Within HSE06 ΔSCF on r2SCAN geometries, an O atom (of a hydroxyl; neighbours Zn at 2.04 Å (which has 4 O), Zn at 2.16 Å (6 O), Zn at 2.19 Å (4 O); H at 0.964 Å; 0.96 Å from the defect) at interstitial H (charge -1; as a hydroxyl; nearest metals Zn at 2.5 Å, Zn at 2.7 Å, Zn at 2.8 Å, Zn at 2.8 Å and Ga at 3.0 Å) in amorphous oxide with a metal composition of In:Ga:Zn = 1:1:4 (remark: a learned potential made the glass; metals trap two of the electrons, and in HSE06 such forms are almost never as stable as charge +1; without the cell's charged background, about 0.2 eV higher per unit of positive charge) is found to have a core-level O 1s binding-energy shift (relative to its element's mean in the defect-free film) of 0.86 eV.

Within DFT-r2SCAN, an O atom (bonded to 3 Ga; 3.77 Å from the defect) at interstitial H (charge -1; as H on metal; nearest metals Ga at 1.6 Å, Ga at 2.3 Å, Ga at 3.0 Å, Ga at 3.1 Å and Ga at 3.2 Å) in a-Ga₂O₃ (remark: not checked against measurements; a learned potential made the glass; usually not the lowest form at this charge; without the cell's charged background, about 0.2 eV higher per unit of positive charge; with the core hole its sign may differ) is found to have an initial-state O 1s binding-energy shift (relative to its element's mean in the defect-free film) of -0.34 eV and an initial-state O 1s binding-energy shift (relative to the same atom without the defect) of -0.06 eV.

Within DFT-PBEsol, strontium-doped antipolar orthorhombic Pbca HfO₂ with 6.25% of cation sites taken by Sr, 3.12% of O sites vacant for charge compensation and dopants filling consecutive adjacent cation planes normal to the polar-phase c axis (Hf₃₀Sr₂O₆₂ supercell, zero stress) (remark: not checked against measurements) is found to have a calculated band gap (counting any defect levels) of 3.91 eV.

Within DFT-PBEsol, perovskite CaTiO3 with 1 Nd for Ca and 1 Al for Ti in 8 formula units (one quasi-random cell, stress-free, space group P1, pseudocubic axes a ≤ b ≤ c) (remark: not checked against measurements; the perovskite cell's tilts and polarity may come from its cation order) is found to have a mean bond angle at the anions that join octahedra of 154.8 degrees and a largest deviation of a cell angle from 90° of 0.8 degrees.

Interstitial Mn in zincblende Si₀.₅Ge₀.₅ (an ordered alloy, charge 0, spin 3/2, about C3v symmetry, nucleus: Si with 4 Ge at 2.40 Å, 4.59 Å from the atom with the most spin, mean of 6 alike) was studied in DD-PBE0 on HSE06 geometries (remark: the ground state is unsure; the isotropic part lacks core polarization), where its isotropic ²⁹Si hyperfine coupling a equals 1.08 MHz and its axial ²⁹Si hyperfine coupling b (A∥ = a + 2b) equals -0.28 MHz.

Within PBE0-D3(BJ)/SMD//B3LYP-D4, NH₄⁺-assisted Al–N cleavage by aqueous HF₂⁻ in the Al(OH)₂(H₂O)-NHAl(OH)₂(H₂O) model of AlN (microsolvated by 3 additional H2O, c(preassociated etchant) = 1 mol/L, entering ligand first adds to the metal center) (remark: this method missed its lab check; includes the metal's uptake of water; the metal may hold too few waters; forms with a further bridge, which can be much lower, were left out) is found to have a Gibbs energy of the product complex relative to the separated reactants (25 °C) of -113.7 kJ/mol.

Li on Al's site next to interstitial H in wurtzite AlN (P63mc) (charge +1, spin 1, about Cs symmetry, nucleus: N with 4 Al at 1.87 to 1.90 Å, 2.91 Å from the atom with the most spin, mean of 2 alike) was studied in DFT-HSE06 (remark: the ground state is unsure), where its net p spin on the atom (in its PAW sphere) equals 0.038 electrons.

Within ωB97M-V//r2SCAN+rVV10, the reaction Al(OiPr)3* + 3 H* (on O) → Al vacancy holding 3 H + Al(OiPr)3(g) at a top Al atom (originally bonded to 3 O) on bare α-Al2O3(0001) (1.37 nm² cell) (remark: not checked against measurements) is found to have a desorption energy of the etch product of 7.69 eV.